First-principles data

Crystal & Symmetry & System & Theory & Remark & Result \\
\hline
ScTeCl & - & free-standing 2D crystal, +1.2% uniaxial strain in its plane, at right angles to a shortest lattice vector & r²SCAN & - & lowest zone-center optical phonon frequency (negative if imaginary) 32.78 1/cm \\
W4SSe7 & Cm, #8 & - & PBE+D3(BJ) & - & volume 19.6 A^3/atom \\
Ni3Te2 & P21/m & +0.5% biaxial strain in the (001) plane & GGA-PBEsol & - & calculated energy gap 0.00 eV \\
Sc2Al5BN8 & P3m1 & - & SevenNet-0 (machine-learned potential) & - & volume 11.0 A^3/atom \\
Ga4PSb3 & Pmm2, #25 & on the lattice of In4PSb3 & GGA-PBEsol & - & density of states within about 0.2 eV of the Fermi energy 0.050 states/eV per atom; Voigt–Reuss–Hill shear modulus 24.27 GPa; isotropic Young's modulus in the Voigt–Reuss–Hill (VRH) scheme 50.05 GPa; VRH Poisson's ratio 0.031; speed of sound (longitudinal, polycrystalline) 3.391 km/s; transverse sound velocity vt of the polycrystalline aggregate 2.359 km/s \\
ZnAu2SiS4 & I-42m, #121 & - & GGA-PBEsol & - & formation enthalpy -0.34 eV atom⁻¹ \\
VPBr & - & sheet, +2% biaxial strain in its plane & DFT-LDA & doubtful: the smearing may have much effect on the result & net magnetization 0.00 μB per atom \\
HgCaOS & P63mc, #186 & -0.8% biaxial strain in the (0001) plane & GGA-PBEsol & - & calculated Eg (direct) 0.734 eV \\
CuLi & Pm-3m, #221 & - & GGA-PBEsol & doubtful & volume 12.4 A^3/atom \\
TaNbS2Se2 & P-6m2 & on the lattice of TaReS2Se2 & WC & - & density of states within about 0.2 eV of the Fermi energy 0.848 states/eV per atom \\
2H-MoTe2 & P63/mmc, #194 & +0.75% biaxial strain in the (0001) plane & GLLB-SC & - & harmonic average of the effective mass of holes over crystal directions 1.428 m₀ \\
Rb3CsSe6 & Cm, #8 & -4.5% biaxial strain in the (001) plane, other dimensions held & DFT-LDA & - & calculated Eg (direct) 0.731 eV \\
β-tridymite SiO2 & P63/mmc & +1.6% uniaxial strain along [0001] & RPBE & - & energy relative to the unstrained structure 2.748 meV per atom; σ (uniaxial, tension positive) 3.092 GPa \\
BaSrZr2O6 & Amm2 & -2.4% uniaxial strain along [001] & r²SCAN & - & volume 14.4 A^3/atom \\
Cd3ZnTe4 & P-43m, #215 & - & WC & - & bulk modulus 45 GPa \\
InCuGeSe4 & I-4, #82 & +2% biaxial strain in the (001) plane & r²SCAN & - & out-of-plane strain normal to (001) -2.413 % \\
PbAu2 & Fd-3m, #227 & - & r²SCAN & - & lowest zone-center optical phonon frequency (negative if imaginary) -25.01 1/cm \\
FeNiO2 & P4/mmm & -2.25% biaxial strain in the (001) plane & MACE-MPA-0 (machine-learned potential) & - & volume 10.0 A^3/atom \\
SnGeSb4Te8 & - & free-standing 2D crystal, +1% uniaxial strain along a shortest lattice vector & GGA-PBE & - & effective mass of electrons 0.10 m₀ \\
ZnNiNb3 & I4mm, #107 & - & GGA-PBE & - & volume 16.0 A^3/atom \\
HSe & P41212, #92 & - & rSCAN & - & calculated energy gap 2.68 eV \\
SnGe9 & Imm2 & - & PET-OMAD-S (machine-learned potential) & - & lowest zone-center optical phonon frequency (negative if imaginary) 49.23 1/cm \\
AlCrWC & P63mc, #186 & - & MACE-MPA-0 (machine-learned potential) & - & bulk modulus 210 GPa \\
Al2GaP3 & P3m1, #156 & - & PET-OMat-S (machine-learned potential) & - & bulk modulus 80 GPa \\
Zr2YNaO6 & Fm-3m, #225 & - & MACE-MPA-0 (machine-learned potential) & - & bulk modulus 167 GPa \\
CrHfN2 & P-6m2, #187 & - & GGA-PBE & - & density of states within about 0.2 eV of the Fermi energy 0.478 states/eV per atom; mean carrier speed at the Fermi energy 2.802 10⁵ m/s; spin polarisation near the Fermi level 34.05 %; maximum local spin moment 2.027 Bohr magnetons \\
GaScO3 & C2/m, #12 & -2% uniaxial strain along [100] & GGA-PBEsol & - & longest O bond length in the first coordination shell 2.067 Å; mean strain normal to the load axis 0.569 % \\
2H-SiC & P63mc, #186 & started as wurtzite & DFT-LDA & doubtful: it includes the strain energy of another functional's geometry & energy difference ΔE with respect to the P63mc phase 3.35 meV per atom \\
NbYO4 & P2/c, #13 & - & MACE-MPA-0 (machine-learned potential) & - & bulk modulus 143 GPa \\
Ni2GeSi & Pmc21, #26 & -1.2% uniaxial strain along [100] & GGA-PBEsol & - & unit-cell edge length a 3.379 Å; lattice parameter b 5.653 Å; lattice parameter c 5.211 Å; theoretical density 7.277 g/cm3; mean nearest-neighbor separation 2.290 Å; minimum distance from Si to its nearest neighbors 2.266 Å \\
Ge3C5 & P-43m & - & GGA-PBE & - & harmonic average of the effective mass of holes over crystal directions 0.512 m₀; Voigt–Reuss–Hill shear modulus 169.8 GPa; isotropic Young's modulus in the Voigt–Reuss–Hill (VRH) scheme 400.0 GPa; elastic tensor component C11 381.0 GPa; elastic tensor component C12 120.1 GPa \\
gray antimony (Sb) & - & +2.4% biaxial strain in the (0001) plane, other dimensions held & PBE+D3 & doubtful: the k-mesh, or the interpolation on it, may be too coarse & density of states within about 0.2 eV of the Fermi energy 0.058 states/eV per atom \\